{"formula": "P2TeSe6", "sg": "R3, rhombohedral", "xc": "r²SCAN+rVV10", "electron band mass [m₀]": 1.80}
{"formula": "BaPd2F6", "sg": "I4/mmm", "xc": "r²SCAN", "electron band mass [m₀]": 1.80}
{"formula": "BaMgBiH", "sg": "P3m1, trigonal", "xc": "r²SCAN+rVV10", "electron band mass [m₀]": 0.26}
{"formula": "LiCuSnS3", "sg": "P21/m, monoclinic", "xc": "r²SCAN", "electron band mass [m₀]": 0.60}